First-principles data

formula  symmetry  method  remark  top optical phonon [cm-1]
Zr2FeN  P63/mmc  DFT (r2SCAN)  doubtful; without LO-TO splitting  463
tetragonal Ag5 Zn4  I4/mmm, tetragonal  PET-OMat-S (machine-learned potential)  without LO-TO splitting  159
CoPd3Fe3  R3m  SevenNet-0 (machine-learned potential)  without LO-TO splitting  274
trigonal Eu2 N2 O2 Si1  P$\bar{3}$m1, trigonal  SevenNet-0 (machine-learned potential)  without LO-TO splitting  1083